Calculated properties

## Ru3 W1 in Pmmn, #59
HISS+SOC results
remark: doubtful: it includes the strain energy of another functional's geometry
total-energy difference E − E_P63/mmc: 25.78 meV/atom

## HfTi3C2N2 in I4/mmm
PBEsol results
elastic stiffness constant C33: 617.5 GPa
elastic stiffness constant C44: 187.9 GPa
VRH Poisson's ratio: 0.204
longitudinal sound velocity v_l (polycrystalline): 8.454 km/s
isotropic aggregate V_S: 5.155 km/s
θ_D from the mean sound velocity: 781.2 K

## Ag1 Co1 Ir1 in I4mm, #107, lattice parameters set to CoNiAg values
HSE06 results
calculated band gap E_g: 0.00 eV

## Mo1 Si4 Zr5 in P4/m, #83
r2SCAN results
ρ(300 K): 20.7 uOhm cm

## Al1 Ni1 P1 in I4/mmm, #139
PBEsol results
remark: without LO-TO splitting
maximum zone-center phonon frequency (no LO-TO splitting): 429 cm^-1

## Na1 S1 in Cmce, #64
HSE06+BSE results
binding energy E_b of the lowest-energy direct exciton: 1.299 eV

## Ca1 Pb4 S3 Se2 in C2/m, #12
r2SCAN results
remark: doubtful
electron effective mass m*: 0.24 m_e

## Cs1 F6 Os1 in R-3, #148
HSE06 results
lowest optical phonon frequency at Γ (imaginary shown as negative): 22.65 cm^-1